Calculated properties

Ca4PSbO (space group I4mm) by SevenNet-0+D3(BJ) (machine-learned potential) => mean atomic volume 23.2 Å³ per atom
NiSi (space group Pmmn), (010) facet, 11.4 Å thick layer by BLYP => surface energy γ 1.02 J/m²
Cd2Zn2Se2TeS (space group P3m1), neutral Cd-on-Te antisite, 32-atom cell by PBE0@PBE => calculated width of the largest electronic gap close to EF 1.437 eV, calculated gap between the highest occupied and lowest unoccupied levels 0.428 eV
CsI3 (space group Pnma), (001) facet, 15.1 Å thick layer by HSE06@PBE => ionization energy 6.59 eV
GaAlN2 (space group P3m1), neutral Ga interstitial, 36-atom cell, from the pure elements by DFT (LDA) (remark: doubtful: it includes the strain energy of another functional's geometry) => defect formation energy 7.99 eV
YAl3N4 (space group P3m1), (11-20) surface, 4.9 Å film by DFT-HSE06 => ionization energy 4.95 eV
fcc Ni, (001) facet, 3.5 Å thick layer by CHGNet 0.3.0 (machine-learned potential) => surface energy γ 2.13 J/m²; vs measured: Ni (Fm-3m): mean surface energy = 1.82 J/m²
In4TeSeS2 (space group Cm), 2D form, N = 2 layers by DFT (LDA) => electron effective mass 0.16 m0
RuCuAl4 (space group R-3m), neutral Cu vacancy (V_Cu), vs. pure elements, 24 atoms/cell by DFT (LDA) (remark: doubtful: it includes the strain energy of another functional's geometry) => defect formation energy 1.26 eV
beta-NiAl, (110) facet, 10.1 Å thick layer by DFT-PBE => density of states N(E) averaged over approximately EF ± 0.2 eV 0.511 states/eV per atom
SnGe3 (space group P3m1) by PET-OMAD-S (machine-learned potential) => E_f 0.05 eV/atom
Ga3PAs2 (space group Imm2), (100) facet, 7.9 Å thick layer by DFT-PBEsol => surface energy γ 0.73 J/m²
PtNiCuAl3 (space group P4mm), neutral Al-on-Ni antisite defect (Al_Ni), vs. pure elements, 24 atoms/cell by DFT-PBEsol => defect formation energy 2.16 eV
BiSbTe3 (space group P2/m), 2D form, N = 2 layers by PBE+D3 => electron affinity 4.40 eV
GaAlNAs (space group P3m1), (11-20) facet, 7.2 Å thick layer by DFT-PBEsol => ionization energy 5.07 eV
WMoSTe3 (space group Pmc21), 2D form, layer number N = 1 by PBE0@PBE (remark: doubtful) => ionization energy 5.22 eV
HfNbCN (space group P4/mmm), neutral Hf vacancy, under +1.5% of biaxial strain in the (001) plane (on the ordered crystal's own axes), 32-atom cell by DFT-PBEsol => average outward displacement of the defect's nearest neighbors 0.030 Å, maximum host-atom displacement 0.076 Å
In2Ga2SSe3 (space group P3m1), neutral Se vacancy (site 2 of 3), under +1% of biaxial strain in the (0001) plane (on the ordered crystal's own axes), 32-atom cell, from the pure elements by DFT (LDA) (remark: doubtful: it includes the strain energy of another functional's geometry) => defect formation energy 3.15 eV
alpha-Ta, (001) facet, 8.2 Å thick layer by DFT-r2SCAN => workfunction 3.78 eV; vs measured: work function = 4.15 eV (single crystal, (001) face)
Ta2Mo (space group Fmmm), (001) facet, 6.8 Å thick layer by SCAN => density of states N(E) averaged over approximately EF ± 0.2 eV 1.099 states/eV per atom
CdHgZn2Se4 (space group Pmm2) by DFT-HSE06 => calculated band gap 1.21 eV
CdSnO3, slab cut parallel to the (0001) plane, thickness ≈ 15 Å, indices referred to the ordered cell by WC => ionization energy 6.40 eV
TiAl (space group P-6m2), (11-20) facet, 10.1 Å thick layer by MEAM (force field) => surface energy γ 1.79 J/m²
Ti2Sn2Te3SSe4, sheet by DFT-PBEsol (remark: doubtful: it includes the strain energy of another functional's geometry) => E_f -0.56 eV/atom